DFT results

We ran r2SCAN meta-GGA on vuagnatite (CaAlSiO$_5$H) (300 K) and found that its median mean free path of heat carriers is 36 nm, its v$_{median}$ of heat-carrying phonons is 4.8 km/s and its median lifetime of heat-carrying phonons is 6.8 ps. We ran r2SCAN+rVV10 on hexagonal LaBr$_3$ [P6$_3$/m] (300 K) and found that its median mean free path of heat carriers is 11 nm, its v$_{median}$ of heat-carrying phonons is 1.7 km/s and its median lifetime of heat-carrying phonons is 5.5 ps.